{"formula": "monoclinic zirconium oxide", "case": "niobium incorporated on the zirconium sublattice complexed with chlorine incorporated on the oxygen sublattice, charge 0, spin 1, on the O site with 3 Zr at a mean 2.09 Å, about C1 symmetry, nucleus: Zr with 6 O at 2.04 to 2.26 Å and 1 Cl at 2.62 Å, 3.6 Å from the atom with the most spin", "xc": "r2SCAN on HSE06 geometries", "remark": "hardly checked against measurements for such a metal; the isotropic part lacks core polarization; in a test radical the isotropic part was over 25% off the all-electron value", "anisotropic component (A∥ − A_iso)/2 of the ⁹¹Zr hyperfine tensor [MHz]": -0.43}
{"formula": "HfZrO4", "sg": "Pc", "case": "N on O's site next to Sc on Hf's site, polar orthorhombic phase, Hf and Zr in alternate (001) planes, charge +1, spin 1/2, on the O site with 2 Hf and 1 Zr at a mean 2.11 Å, about C1 symmetry, nucleus: Zr with 7 O at 2.04 to 2.44 Å, 3.25 Å from the atom with the most spin", "xc": "r2SCAN on HSE06 geometries", "remark": "the isotropic part lacks core polarization; in a test radical the isotropic part was over 25% off the all-electron value", "anisotropic component (A∥ − A_iso)/2 of the ⁹¹Zr hyperfine tensor [MHz]": -2.13}